Simulation summary

crystal	space group	system	method	strain energy per atom [meV/atom]	mean in-plane stress (negative in compression) [GPa]
ordered Ta$_{4}$Al$_{0.5}$Ga$_{0.5}$Ge	P422	-2.4% biaxial strain parallel to (001)	PET-OMAD-S (machine-learned potential)	19.59	-8.049